Simulation summary

InP (space group F-43m), In vacancy at the P core of the Lomer edge dislocation, Burgers vector 1/2⟨110⟩, line along ⟨110⟩, glide plane (001), core structure: 5/7 ring, one defect per 16.7 Å of line by r²SCAN (remark: not checked against measurements; the crystal between the cell's cores is strongly sheared; a neighbour fills the vacancy at the core or in the bulk) => transition level above the bulk valence band (+3/+1, in the bulk) 0.07 eV, transition level above the bulk valence band (+1/-3, in the bulk) 0.80 eV
elemental silicon (space group Fd-3m), interstitial Be at the perfect screw dislocation, Burgers vector 1/2⟨110⟩, line along ⟨110⟩, core structure: glide set, reconstructed with a double period, one defect per 15.4 Å of line by r²SCAN (remark: not checked against measurements) => transition level above the bulk valence band (+2/+1, in the bulk) 0.14 eV, transition level above the bulk valence band (+1/0, in the bulk) 0.55 eV
AlSb (space group F-43m), Ge on Al's site at the Al core of the 90° Shockley partial, Burgers vector 1/6⟨112⟩, line along ⟨110⟩, glide plane (111), core structure: glide set, with the double-period reconstruction, one defect per 17.5 Å of line by r²SCAN (remark: not checked against measurements) => transition level above the bulk valence band (+1/0, in the bulk) 0.94 eV, transition level above the bulk valence band (0/-1, in the bulk) 1.29 eV
gallium monophosphide (space group F-43m), Si_P substitutional defect at a 30° Shockley partial with Ga core, Burgers vector 1/6⟨112⟩, line along ⟨110⟩, glide plane (111), core structure: glide set, with its core atoms paired along the line, one defect per 15.4 Å of line by r²SCAN (remark: not checked against measurements) => transition level above the bulk valence band (0/-1, in the bulk) 0.08 eV
aluminium arsenide (space group F-43m), Al-site Mn in the core of the 30° Al-core Shockley partial, Burgers vector 1/6⟨112⟩, line along ⟨110⟩, glide plane (111), core structure: glide set, with its core atoms paired along the line, one defect per 16.1 Å of line by r²SCAN (remark: not checked against measurements; includes the potential of a charged line, which depends on the cell) => transition level above the bulk valence band (+1/0, at the core) 0.99 eV, transition level above the bulk valence band (0/-1, at the core) 1.22 eV
gallium mononitride (space group P6₃mc), interstitial N at the threading mixed (a+c) dislocation, 1/3⟨11-23⟩(1-100) slip system, dislocation line along [0001], lowest-energy core configuration found, 1 defect per 10.4 Å of dislocation length by r²SCAN (remark: not checked against measurements; the charge correction is unsure) => transition level above the bulk valence band (+3/0, at the core) 1.02 eV, transition level above the bulk valence band (0/-1, at the core) 1.42 eV
GaAs (space group F-43m), Sn on Ga's site at the Ga core of the Frank partial of vacancy type, Burgers vector 1/3⟨111⟩, line along ⟨110⟩, fault plane (111), lowest core structure found, one defect per 16.0 Å of line by r²SCAN (remark: not checked against measurements; includes the potential of a charged line, which depends on the cell) => transition level above the bulk valence band (+1/-1, at the core) 0.66 eV